Calculated properties

Pb4SBr6 (space group No. 8) by HSE06 -> calculated min. direct gap 3.01 eV, bandgap calculated with spin–orbit coupling (SOC) 2.50 eV, calculated lowest direct bandgap including spin-orbit interaction 2.62 eV
C6H16FeN2O6P2 (space group No. 2) by HSE06 -> calculated min. direct gap 3.41 eV, bandgap calculated with spin–orbit coupling (SOC) 3.39 eV
CsMnSe2 (space group Immm) by HSE06 -> calculated min. direct gap 0.57 eV
CuGa2O(SeO3)3 (space group No. 53) by r²SCAN -> calculated min. direct gap 0.85 eV